DFT results

When C6H16O14 [P-1, triclinic] (under 2 GPa pressure) is calculated with HSE06+BSE, the E_B of the lowest-lying direct exciton is 1.193 eV and the index of refraction at 589 nm (excitons included) is 1.657. When C18H10Cl2O2S2 [P-1, triclinic] (uniaxially strained by -1.2% along [100]) is calculated with rVV10 (remark: doubtful), the hole effective mass m_h* harmonically averaged over directions is 7.014 m0. When Mg2GeO4 [C2/m] is calculated with TPSS, the average electron effective mass is 0.31 m0. We ran r2SCAN meta-GGA on Cu3Fe6Ni2Pd [P4/mmm, tetragonal] and found that its net magnetization is 1.6 μ_B/atom. We ran DFT (PBEsol) on ordered GaSe0.2S0.8 [Immm, orthorhombic] and found that its calculated energy gap is 0.0 eV. We ran HSE06+D3 on C4Br4S3 [P-1] (at 1 GPa) and found that its length of lattice vector a is 7.736 Å, its unit cell dimension b is 8.103 Å, its unit cell dimension c is 8.851 Å, its density is 3.132 g/cm3, its average distance from each atom to its closest neighbor is 1.705 Å and its shortest S–neighbor distance in the first coordination shell is 1.706 Å. We ran SevenNet-l3i5 (machine-learned potential) on Cd2Fe3In [P4/mmm, tetragonal] and found that its lowest zone-center optical phonon frequency (negative if imaginary) is 69.77 1/cm. When Ag3InPd3Sb [Imm2, orthorhombic] (-1.2% equibiaxial strain in (010)) is calculated with DFT (PBEsol), the DOS near E_F (about ±0.2 eV) is 0.388 states/eV per atom, the strain energy E_s is 3.256 meV/atom and the mean in-plane stress σ_∥ (positive = tensile) is -2.592 GPa. We ran DFT (PBEsol) on Cu2FrLiNa2P2 [C2/m, monoclinic] and found that its shortest P–neighbor distance in the first coordination shell is 2.223 Å and its maximum first-shell bond length around phosphorus is 2.462 Å. We ran r2SCAN meta-GGA on Bi2FeO6Ru [P4/mmm, tetragonal] (under 5 GPa pressure) and found that its length of lattice vector a is 5.534 Å, its unit cell dimension c is 3.873 Å, its density is 9.391 g/cm3, its average distance from each atom to its closest neighbor is 2.107 Å, its shortest Bi–neighbor distance in the first coordination shell is 2.753 Å and its maximum first-shell bond length around bismuth is 2.767 Å. We ran HSE06 hybrid DFT on MgMnNb6 [Pm-3, cubic] (lattice fixed to that of Nb6MnAl) and found that its second-order elastic constant C11 is 345.8 GPa, its second-order elastic constant C12 is 115.9 GPa and its second-order elastic constant C44 is -20.02 GPa. We ran MACE-MPA-0 (machine-learned potential) on C4Ta3Ti3 [P3m1, trigonal] (remark: without LO-TO splitting) and found that its highest Γ-point phonon frequency is 634 1/cm.